First-principles data

Cu6Zn5Ge in P2/m, Co substituting for Cu (next to 4 Cu, 2 Ge and 6 Zn), 1 in 12 by DFT (r2SCAN) (remark: doubtful: the cells may differ in a second way, such as a distortion that only some of them made, so their differences needn't come from the stated change) => substitution energy 0.21 eV
dizirconium carbide (Zr$_2$C) in C2/m, No. 12, carbon-site chlorine (Cl$_{C}$), 1 in 12 by SevenNet-l3i5 (machine-learned potential) => substitution energy 0.46 eV
AlB2-type vanadium diboride in P6/mmm, No. 191, vanadium-site tantalum (Ta$_{V}$), 1 in 8 by DFT (PBEsol) => substitution energy 0.47 eV
fergusonite YNbO4 in C2/c, Cd substituting for Y, 1 in 4 by DFT (PBEsol) => substitution energy 9.03 eV
LaIrAl2 in R3m, Co substituting for Ir, 1 in 16 by DFT (PBEsol) => substitution energy 1.29 eV
dizirconium silicide (Zr$_2$Si) in I4/mcm, No. 140, zirconium-site tungsten (W$_{Zr}$), 1 in 16 by DFT (r2SCAN) => substitution energy 1.17 eV
TaCo2Al in Fm-3m, W substituting for Al, 1 in 8 by DFT (PBEsol) => substitution energy 2.49 eV
ordered NbAs$_{0.5}$P$_{0.5}$ in C2, No. 5, niobium-site tungsten (W$_{Nb}$) (site 3 of 5), 1 in 16 by DFT (PBEsol) => substitution energy 1.32 eV
NbWS$_2$Se$_2$ in P3m1, No. 156, selenium-site arsenic (As$_{Se}$) (site 3 of 4), 1 in 16 by rVV10 => substitution energy 1.48 eV
Ru$_2$RhAl$_3$ intermetallic in P4/mmm, No. 123, rhodium-site manganese (Mn$_{Rh}$), 1 in 4 by rMS-RPBEl (remark: doubtful: it includes the strain energy of another functional's geometry) => substitution energy 1.60 eV
Ti$_2$NbAl$_3$ intermetallic in P-3m1, No. 164, niobium-site tungsten (W$_{Nb}$), 1 in 6 by mBEEF => substitution energy 0.38 eV
ordered Mg$_{0.5}$Zn$_{0.5}$O in P3m1, No. 156, zinc-site indium (In$_{Zn}$), 1 in 9 by DFT-LDA (remark: doubtful: it includes the strain energy of another functional's geometry) => substitution energy 1.13 eV
ordered Sn$_{0.5}$Ge$_{2.5}$C in Cm, No. 8, carbon-site aluminum (Al$_{C}$) (next to 2 Ge and 2 Sn), 1 in 8 by DFT (PBEsol) (remark: doubtful: it relaxed to a cell whose proportions differ from the given one's by over 8%) => substitution energy -0.04 eV
Zr2PS2 in R-3m, Cl substituting for S, 1 in 14 by r2SCAN+SOC (remark: doubtful: it includes the strain energy of another functional's geometry) => substitution energy -0.41 eV
barium titanium tantalum oxide (Ba$_2$TiTaO$_6$) in Fm-3m, No. 225, tantalum-site molybdenum (Mo$_{Ta}$), 1 in 4 by hybrid DFT (HSE06) (remark: doubtful) => substitution energy 1.54 eV
rocksalt niobium monocarbide, carbon-site bromine (Br$_{C}$), 1 in 16 by SCAN (remark: doubtful: it includes the strain energy of another functional's geometry) => substitution energy 3.26 eV
BaIr$_2$BP in I4mm, No. 107, boron-site aluminum (Al$_{B}$), 1 in 5 by hybrid DFT (HSE06) => substitution energy -0.40 eV
Hf4TiC2N3 in Immm, Cl substituting for C, 1 in 6 by SOGGA (remark: doubtful: it includes the strain energy of another functional's geometry) => substitution energy 2.31 eV
ZrSi2O6 in C2/c, S substituting for O (site 3 of 3), 1 in 24 by DFT (r2SCAN) => substitution energy 4.25 eV
cubic Laves phase LaRh$_2$, rhodium-site nickel (Ni$_{Rh}$), 1 in 16 by r2SCAN+rVV10 => substitution energy 0.43 eV
V$_2$CoPd intermetallic in P4/mmm, No. 123, palladium-site silver (Ag$_{Pd}$), 1 in 8 by DFT (PBEsol) => substitution energy 1.22 eV
scandium palladium silicide (ScPd$_5$Si) in P4/mmm, No. 123, silicon-site nickel (Ni$_{Si}$), 1 in 4 by SevenNet-l3i5 (machine-learned potential) => substitution energy 3.53 eV
Nb$_2$Cr$_3$Al intermetallic in R-3m, No. 166, aluminum-site tin (Sn$_{Al}$), 1 in 4 by DFT (r2SCAN) => substitution energy 1.22 eV
ordered Ga$_{0.5}$Al$_{1.5}$NSb in Cmm2, No. 35, antimony-site germanium (Ge$_{Sb}$), 1 in 8 by DFT (r2SCAN) => substitution energy 0.26 eV
Ru$_2$Al$_3$ intermetallic in I4/mmm, No. 139, ruthenium-site chromium (Cr$_{Ru}$), 1 in 10 by DFT (r2SCAN) => substitution energy 1.33 eV
CrPt5P in P4/mmm, Sb substituting for Cr, 1 in 4 by AM05 (remark: doubtful: it includes the strain energy of another functional's geometry) => substitution energy 0.14 eV
Sr2Au4InSn3 in P-4m2, Mg substituting for In, 1 in 4 by r2SCAN+SOC (remark: doubtful: it includes the strain energy of another functional's geometry) => substitution energy -0.44 eV
ordered Mg$_{0.375}$Zn$_{0.625}$S$_{0.625}$Se$_{0.375}$ in Pm, No. 6, selenium-site arsenic (As$_{Se}$) (site 3 of 3), 1 in 6 by DFT (r2SCAN) => substitution energy 2.39 eV
CdI2-type titanium ditelluride, titanium-site indium (In$_{Ti}$), 1 in 9 by vdW-DF-cx (remark: doubtful: it includes the strain energy of another functional's geometry) => substitution energy 2.42 eV
CoNi4O8 in C2/m, Pd substituting for Ni (site 3 of 3), 1 in 8 by DFT (PBEsol) (remark: doubtful: the cell isn't fully relaxed) => substitution energy 1.51 eV
RuPt intermetallic in C2/m, No. 12, platinum-site zinc (Zn$_{Pt}$), 1 in 18 by hybrid DFT (HSE06) => substitution energy -0.98 eV
Pt$_7$Ag$_5$ intermetallic in Pmm2, No. 25, platinum-site zinc (Zn$_{Pt}$) (site 1 of 5), 1 in 21 by r2SCAN+SOC (remark: doubtful: it includes the strain energy of another functional's geometry) => substitution energy -0.82 eV